ZnMg3O4 (P-3m1, No. 164), P-3m1 order with 25% unlike pairs; LDA (remark: doubtful: it includes the strain energy of another functional's geometry); energy relative to the P-6m2 ordering 3.399 meV per atom